Silicon-site cerium (CeSi) in β-Si3N4 was studied in DD-RSH-CAM (remark: this charge state isn't settled), where its r_min(Ce–N), charge state q = +2 equals 2.13 Å, its cerium displacement from the lattice site in the +2 charge state equals 2.08 Å, its r_min(Ce–N), charge state q = 0 equals 2.09 Å, its cerium displacement from the lattice site in the 0 charge state equals 0.17 Å, its r_min(Ce–N), charge state q = -1 equals 2.18 Å and its cerium displacement from the lattice site in the -1 charge state equals 0.16 Å.